First-principles data

r²SCAN predicts that the (11-20) surface of ScGaAlN3 (P3m1) (8.1 Å film) has a surface energy per unit area of 1.69 J/m².

DFT-LDA gives the (0001) surface of Ti (P6/mmm) (9.3 Å film) (remark: doubtful: it includes the strain energy of another functional's geometry) a surface energy per unit area of 2.17 J/m². When Ti (phase not stated) is measured, the mean surface energy is 1.7 J/m² (high temperature, printed temperature unit doubtful).

PET-OMat-S (machine-learned potential) predicts that a (100) slab of Co₂Sb (#129) (3.7 Å thick film) has a surface energy per unit area of 1.02 J/m².

PET-OMat-S (machine-learned potential) predicts that the (111) surface of FeCo3 (Pm-3m) (6.0 Å film) has a surface energy per unit area of 2.17 J/m².

GGA-PBEsol predicts that a (112̄0) slab of B₂NP (#156) (7.2 Å thick film) has a surface energy per unit area of 0.18 J/m².

MEAM (force field) predicts that a (111) slab of L12 PdNi₃ (#221) (6.3 Å thick film) has a surface energy per unit area of 1.50 J/m².

vdW-DF-cx gives a (100) slab of perovskite BaZrS₃ (#62) (14.2 Å thick film) (remark: doubtful: it includes the strain energy of another functional's geometry) a surface energy per unit area of 0.72 J/m².

GGA-PBEsol gives the (010) surface of In3GaP4 (Cm) (4.1 Å film) a surface energy per unit area of 0.58 J/m².

r²SCAN predicts that a (110) slab of TaP (#109) (8.3 Å thick film) has a surface energy per unit area of 2.39 J/m².

GGA-PBEsol gives a (110) slab of zinc-blende CuCl (9.4 Å thick film) a surface energy per unit area of 0.02 J/m².

MACE-MPA-0 (machine-learned potential) predicts that a (010) slab of Pb₂O₃ (#63) (11.1 Å thick film) has a surface energy per unit area of 0.28 J/m².

GGA-PBEsol gives a (010) slab of CoPtGeSi (#26) (12.1 Å thick film) a surface energy per unit area of 2.02 J/m².

SevenNet-0 (machine-learned potential) gives a (100) slab of ZrGa₃ (#139) (3.9 Å thick film) a surface energy per unit area of 1.27 J/m².

GGA-PBEsol predicts that a (100) slab of cassiterite (SnO₂) (9.7 Å thick film) (remark: doubtful: it includes the strain energy of another functional's geometry) has a surface energy per unit area of 1.31 J/m².

GGA-PBEsol predicts that a (001) slab of CaBi₂ (#63) (9.1 Å thick film) has a surface energy per unit area of 0.60 J/m².

r²SCAN gives a (100) slab of MoPt2-type VNi₂ (3.7 Å thick film) a surface energy per unit area of 2.84 J/m².

GGA-PBE predicts that the (100) surface of CuNiAl (I4mm) (5.9 Å film) has a surface energy per unit area of 1.82 J/m².

GGA-PBEsol gives a (110) slab of CoCuAl (#216) (9.7 Å thick film) a surface energy per unit area of 1.44 J/m².

PW91 gives a (112̄0) slab of LiFeN (#186) (7.3 Å thick film) (remark: doubtful: it includes the strain energy of another functional's geometry) a surface energy per unit area of 1.77 J/m².

DFT-LDA predicts that a (001) slab of Pb₃Se₂Te (#71) (6.6 Å thick film) (remark: doubtful: it includes the strain energy of another functional's geometry) has a surface energy per unit area of 0.70 J/m².

GGA-PBE predicts that a (101̄0) slab of TaN (#194) (12.5 Å thick film) (remark: doubtful: it includes the strain energy of another functional's geometry) has a surface energy per unit area of 2.10 J/m².

GGA-PBE gives a (101̄0) slab of ScHf₅ (#189) (9.5 Å thick film) (remark: doubtful: it includes the strain energy of another functional's geometry) a surface energy per unit area of 2.11 J/m².

GGA-PBE predicts that a (110) slab of rock-salt SnSe (#225) (6.3 Å thick film) (remark: doubtful: it includes the strain energy of another functional's geometry) has a surface energy per unit area of 0.43 J/m².

GGA-PBEsol gives a (112̄0) slab of Hg₃SeTe₂ (#156) (4.5 Å thick film) a surface energy per unit area of 0.14 J/m².